compound & space group & system & theory & remark & ΔE$_{sub}$ [eV] \\
\hline
B11 TiAg & P4/nmm, #129 & substitutional Bi impurity at the Ti site, 1 out of 16 & HSE06 hybrid DFT & - & 0.9 \\
Y$_3$Sc$_2$In$_3$N$_8$ & Cm, #8 & substitutional Zr impurity at the Sc site (site 2 of 2), 1 out of 4 & r2SCAN meta-GGA & - & 0.3 \\
HfWSi$_2$C$_4$ & P3m1, #156 & substitutional Ga impurity at the Si site (site 1 of 2), 1 out of 8 & r²SCAN+SOC & - & 1.3 \\
ScCu$_6$Si$_2$ & P4/mmm, #123 & substitutional Lu impurity at the Sc site, 1 out of 4 & DFT (PBEsol) & - & -0.1 \\
CaAuAs & P31m, #157 & substitutional S impurity at the As site (next to 3 Au and 6 Ca), 1 out of 9 & r2SCAN meta-GGA & - & -0.7 \\
zinc metasilicate & Ibam, #72 & substitutional Sb impurity at the Si site, 1 out of 8 & r²SCAN+rVV10 & doubtful: it includes the strain energy of another functional's geometry & 6.1 \\
LaPt$_3$Sn & P2, #3 & substitutional Bi impurity at the Sn site, 1 out of 6 & SCAN+rVV10 & doubtful: it includes the strain energy of another functional's geometry & 1.1 \\
chalcopyrite copper gallium sulfide & - & substitutional I impurity at the S site, 1 out of 16 & DFT (PBEsol) & - & 2.2 \\
magnesium acetylide & P4$_2$/mnm, #136 & substitutional Ag impurity at the Mg site, 1 out of 16 & BLYP & doubtful: it includes the strain energy of another functional's geometry & 4.0 \\
zinc-blende CdTe & F-43m & Sn substituting for Cd, 1 in 16 & r2SCAN meta-GGA & - & 1.5 \\
CaPtGe & P31m, #157 & substitutional As impurity at the Ge site, 1 out of 9 & r2SCAN meta-GGA & - & -0.2 \\
Mg$_7$Y$_3$Ru & P6$_3$/mmc, #194 & substitutional Ta impurity at the Y site, 1 out of 12 & AM05 & doubtful: it includes the strain energy of another functional's geometry & 1.9 \\
Ga$_7$P$_4$As$_2$Sb & R3m, #160 & substitutional In impurity at the Ga site (site 3 of 7), 1 out of 21 & DFT (PBEsol) & doubtful: it relaxed to a cell whose proportions differ from the given one's by over 8% & 0.4 \\
Ba$_2$Ga$_3$Si & Fmmm, #69 & substitutional Al impurity at the Si site, 1 out of 4 & DFT (PBEsol) & - & 0.6 \\
In5Ga3P4As4 & R3m & Sb substituting for P (site 3 of 4), 1 in 12 & MACE-MPA-0+D3(BJ) (machine-learned potential) & - & 0.7 \\
AuAs$_2$F$_{12}$ & P$\bar{1}$, #2 & substitutional Cl impurity at the F site (site 5 of 6), 1 out of 24 & rVV10 & - & 1.3 \\
orthorhombic CaVO3 & Pnma & Au substituting for V, 1 in 8 & OFR2 & doubtful: it includes the strain energy of another functional's geometry & 7.5 \\
Fe2Ge3 & P-4c2 & Si substituting for Ge (5-fold site), 1 in 24 & DFT-LDA & doubtful: it includes the strain energy of another functional's geometry & -0.4 \\
TaCuZn2 & P4mm & In substituting for Zn (next to 4 Ta and 8 Zn), 1 in 16 & PET-OMAD-S (machine-learned potential) & - & 0.5 \\
SrAgCuSi$_2$ & I$\bar{4}$m2, #119 & substitutional Pb impurity at the Si site, 1 out of 10 & HSE06 hybrid DFT & - & 0.4 \\
orthorhombic barium disilicide & - & substitutional Zn impurity at the Si site (site 1 of 3), 1 out of 32 & r2SCAN meta-GGA & - & 1.2 \\
ordered Ge$_{2.5}$Si$_{4.5}$C & Pm, #6 & substitutional Sn impurity at the Si site (site 4 of 9), 1 out of 18 & PET-OMAD-S (machine-learned potential) & - & 0.8 \\
BaCa$_2$MgSi$_2$O$_8$ & P$\bar{3}$, #147 & substitutional Fe impurity at the Si site, 1 out of 6 & r²SCAN+rVV10 & doubtful: it includes the strain energy of another functional's geometry & 6.4 \\
TiSi$_2$C$_3$ & Cm, #8 & substitutional Ga impurity at the Si site (site 1 of 4), 1 out of 16 & DFT (PBEsol) & - & 2.4 \\